DFT results

YMgLaAg (F-43m) | GGA-PBEsol | Debye temperature from elastic constants 199.2 K
Mo2Ge (I4/mcm) | r2SCAN-L | atomic volume 15.5 Å³/atom
GaAl2B2N5 (R3m) | GGA-PBEsol | calculated band gap Eg 2.42 eV
ZrSn2S3Se3 (P3m1) | rVV10 | average electron effective mass 0.49 m_e
Ga2Sc2AlN5 (R3m), at 12 GPa | r²SCAN | atomic volume 9.5 Å³/atom
MnGaSn (I4mm), +1% biaxial strain in the (001) plane | GGA-PBEsol | magnetic moment per atom 0.00 μB per atom
Sr2OsO6 (P-3) | SevenNet-l3i5+D3(BJ) (machine-learned potential) | elastic constant C44 22.72 GPa | ν (Hill average) 0.337 | longitudinal acoustic velocity (polycrystalline average) 4.480 km/s | polycrystalline transverse sound velocity 2.221 km/s | Debye temperature from elastic constants 315.7 K
La3Sb2Te (P-3m1), in the unit cell of Y3Sb2Te | WC | density of states within about 0.2 eV of the Fermi energy 0.337 states/eV per atom